compound	space group	case	theory	result	lab value
WMoIr2Co4	Amm2	-	PET-OMat-S (machine-learned potential)	wavenumber of the lowest-lying optical phonon at the Brillouin zone centre (negative if imaginary) 100.2 cm⁻¹	-
WTeO3Se3	Cmm2	-	PET-OMAD-S (machine-learned potential)	wavenumber of the lowest-lying optical phonon at the Brillouin zone centre (negative if imaginary) -121.8 cm⁻¹	-
HfLiGe	I4/mmm	-	PET-MAD-S 1.6 (machine-learned potential)	wavenumber of the lowest-lying optical phonon at the Brillouin zone centre (negative if imaginary) 88.01 cm⁻¹	-
Al4PAsSb2	Cm	-	GGA-PBEsol	wavenumber of the lowest-lying optical phonon at the Brillouin zone centre (negative if imaginary) 52.31 cm⁻¹	-
Na2TaNbO6	R-3	-	MACE-MPA-0 (machine-learned potential)	wavenumber of the lowest-lying optical phonon at the Brillouin zone centre (negative if imaginary) -121.3 cm⁻¹	-
hcp Pb	P6_3/mmc	-	GGA-PBEsol	wavenumber of the lowest-lying optical phonon at the Brillouin zone centre (negative if imaginary) 27.84 cm⁻¹	-
Ni6MoSi6	P6/mmm	+2.4% biaxial strain in the (0001) plane, other dimensions held	GGA-PBE	wavenumber of the lowest-lying optical phonon at the Brillouin zone centre (negative if imaginary) -80.26 cm⁻¹	-
HfSnO4	Cmmm	+1.5% shear strain between [010] and [001]	PET-OMat-S (machine-learned potential)	wavenumber of the lowest-lying optical phonon at the Brillouin zone centre (negative if imaginary) 70.03 cm⁻¹	-
rutile SnO2	P4_2/mnm	-	DFT-LDA	wavenumber of the lowest-lying optical phonon at the Brillouin zone centre (negative if imaginary) 94.59 cm⁻¹	-
InF3	R-3c	-	GGA-PBEsol	wavenumber of the lowest-lying optical phonon at the Brillouin zone centre (negative if imaginary) 109.8 cm⁻¹; mean high-frequency relative permittivity 2.344; static refractive index n(0) averaged over directions 1.531; birefringence (ne − no) 0.017	refractive index = 1.453 (at 589 nm)
La2ScTiO6	P4/mmm	-	MACE-MPA-0 (machine-learned potential)	wavenumber of the lowest-lying optical phonon at the Brillouin zone centre (negative if imaginary) -113.9 cm⁻¹	-
Hf2ZrTiO8	C222	-	GGA-PBEsol	wavenumber of the lowest-lying optical phonon at the Brillouin zone centre (negative if imaginary) 94.80 cm⁻¹	-
Sr2BiTaO6	Pmm2	-	rVV10	wavenumber of the lowest-lying optical phonon at the Brillouin zone centre (negative if imaginary) -60.83 cm⁻¹	-
SnSiO4	Cmmm	+1% biaxial strain parallel to (001), zero out-of-plane strain	GGA-PBEsol	wavenumber of the lowest-lying optical phonon at the Brillouin zone centre (negative if imaginary) 146.1 cm⁻¹; mean high-frequency relative permittivity 4.157	-
BiGaO3	R-3c	-	SevenNet-0 (machine-learned potential)	wavenumber of the lowest-lying optical phonon at the Brillouin zone centre (negative if imaginary) -151.1 cm⁻¹	-
PbCaHf2O6	P4/mmm	-	DFT-LDA	wavenumber of the lowest-lying optical phonon at the Brillouin zone centre (negative if imaginary) -162.1 cm⁻¹	-
CuBr	Pa-3	-	PET-OMAD-S (machine-learned potential)	wavenumber of the lowest-lying optical phonon at the Brillouin zone centre (negative if imaginary) 44.32 cm⁻¹	-
Ge2SSe3	C2	+0.8% uniaxial strain along [001]	GGA-PBE	wavenumber of the lowest-lying optical phonon at the Brillouin zone centre (negative if imaginary) 48.39 cm⁻¹; mean high-frequency relative permittivity 6.706; static refractive index n(0) averaged over directions 2.590	-
B1 TiC	-	ε_biax = +1.5% in the (001) plane	MEAM (force field)	wavenumber of the lowest-lying optical phonon at the Brillouin zone centre (negative if imaginary) 679.4 cm⁻¹	-
Hg3Zn3S5Se	P3m1	-	Stillinger-Weber (force field)	wavenumber of the lowest-lying optical phonon at the Brillouin zone centre (negative if imaginary) 30.76 cm⁻¹	-
Hg3S2Se	P3m1	-	MACE-MPA-0 (machine-learned potential)	wavenumber of the lowest-lying optical phonon at the Brillouin zone centre (negative if imaginary) 20.85 cm⁻¹	-
ScGaO3	R32	-	SevenNet-l3i5 (machine-learned potential)	wavenumber of the lowest-lying optical phonon at the Brillouin zone centre (negative if imaginary) 155.4 cm⁻¹	-
rutile TiO2	P42/mnm	-1% biaxial strain in the (001) plane	GGA-PBEsol	wavenumber of the lowest-lying optical phonon at the Brillouin zone centre (negative if imaginary) 80.19 cm⁻¹; mean high-frequency relative permittivity 7.933; static refractive index n(0) averaged over directions 2.817; birefringence (ne − no) 0.220	unstrained TiO2 (rutile, P42/mnm): electronic permittivity = 7.37 (weighted mean over directions), refractive index = 2.9 (larger of the two principal indices), size of the birefringence = 0.279 (single crystal, at 650 nm)
PtAsF	-	isolated sheet, uniaxially strained in-plane by +3%, normal to a shortest lattice vector, remaining dimensions unchanged	GGA-PBEsol	wavenumber of the lowest-lying optical phonon at the Brillouin zone centre (negative if imaginary) 173.0 cm⁻¹	-